Calculated properties

* CeCs2F6Na elpasolite: r2SCAN+U formation energy per atom -3.56 eV per atom
* CsOH·4H2O in P1: r²SCAN crystal density 2.50 g/cm³, signed distance to the hull of all other phases (positive above) 35 meV atom⁻¹, atomization energy per atom 3.52 eV per atom
* rubidium beryllium fluoride (RbBeF3) in Pnma: r2SCAN+rVV10 formation energy per atom -3.41 eV per atom
* BeMgN4Si2 in P21: evGW0 from r2SCAN minimum direct band gap (evGW0) 7.63 eV
* K4VI6 in Im-3m: r2SCAN+rVV10 mean atomic volume 43.1 Å^3/atom
* intermetallic ScMg5Cu3 in C222: r²SCAN mean atomic volume 18.1 Å^3/atom
* magnesium nickel nitride (Mg3NiN) in Pm-3m: r²SCAN calculated Eg 0.00 eV
* potassium lithium aluminum hydride (K2LiAlH6) in R-3m: r²SCAN formation energy per atom -0.37 eV per atom
* double perovskite Cl6Cs2EuK: r2SCAN+rVV10 mean atomic volume 34.8 Å^3/atom
* lithium cobalt oxide (Li4Co7O14) in C2/m: r2SCAN+U crystal density 4.88 g/cm³, signed distance to the hull of all other phases (positive above) 41 meV atom⁻¹
* cadmium antimonide (Cd3Sb2) in P21/m: r2SCAN+rVV10 net spin moment 0.00 μB per atom
* As2Se2Te in Cm: r2SCAN+D4 mean atomic volume 32.2 Å^3/atom
* potassium magnesium thallium antimonide (KMgTlSb2) in I-4m2: HSEsol mean atomic volume 32.0 Å^3/atom
* cesium osmium fluoride (Cs2OsF6) in P-3m1: r2SCAN+rVV10 current spin polarization along the optimal direction 0.0 %, max. AM spin splitting 0.00 eV, avg. altermagnetic splitting ΔE_avg 0.000 eV
* Bi5Cl3O8Sr2 in P4mm: r2SCAN+rVV10 net spin moment 0.00 μB per atom
* sodium gold fluoride (NaAuF4) in P4/mcc: r²SCAN formation energy per atom -1.85 eV per atom